DFT results

Mg₂Ni₃Si Laves phase, (0001) face, nonmagnetic calculation | r2SCAN | vacuum work function 3.72 eV
Hf2ZrN in Cmmm, (021) surface | r2SCAN | vacuum work function 3.32 eV
SrTi₂Nb₂O₆ in P4/mmm, tetragonal, (101) face | r2SCAN | vacuum work function 3.21 eV
TbAl₄ in Imma, orthorhombic, (103) face | r2SCAN | vacuum work function 4.18 eV
Pd₄S (tetrapalladium sulfide) in P-42₁c, tetragonal, (100) face | r2SCAN | vacuum work function 5.11 eV
orthorhombic MnNiSi, (112) face | r2SCAN | vacuum work function 4.69 eV
Nb₃Ga₂ in P4/mbm, tetragonal, (211) face | r2SCAN | vacuum work function 4.35 eV
ZrFe₂Si₂ in I4/mmm, tetragonal, (103) face, nonmagnetic calculation | r2SCAN | vacuum work function 4.79 eV